First-principles data

Calculations on the reaction C8H11O3Si* + H* → C8H12O3Si at a full inhibitor layer of trimethoxy(phenyl)silane (bound by SiPh(OMe)3 + H* → SiC8H11O2* + CH4O; 2.5 per nm²) on amorphous HfO2 with 6.7 OH per nm² (1.19 nm² cell) with transition-state theory on optB88-vdW//r2SCAN+rVV10 (remark: r2SCAN+rVV10 missed its lab check on layers' densities and losses; an unconfirmed saddle; one patch of a glass that a learned potential made; with estimated vibrations) yield a forward Arrhenius activation energy at 250 °C of 1.11 eV, a 250 °C rate constant in the forward direction, as log10(k/s⁻¹) of 2.3 and a log10(k_−1/s⁻¹) for the reverse step at 250 °C of 8.2.
Calculations on the reaction [C3H3N2]* + Ru(EtCp)2 → EtCp* + [C3H3N2]Ru(EtCp)* (Ru(EtCp)2 = bis(ethylcyclopentadienyl)ruthenium) at a full inhibitor layer of imidazole (bound by imidazole → C3H3N2* + ½ H2; 3.9 per nm²) on clean TiN(100) surface (at a gas pressure of 10 Pa, in a 1.78 nm² simulation cell) with transition-state theory on rev-vdW-DF2//r2SCAN+rVV10 (remark: not checked against measurements; from a constrained structure, not a true saddle; other bonds change too; the product can fall back, so it assumes a further step that takes 1 s; with estimated vibrations) yield a log10 of the net rate per site in s⁻¹ at 150 °C, ignoring competing reactions of -11.5, a log10 of the net rate per site in s⁻¹ at 250 °C, ignoring competing reactions of -10.6 and a log10 of the net rate per site in s⁻¹ at 350 °C, ignoring competing reactions of -11.1.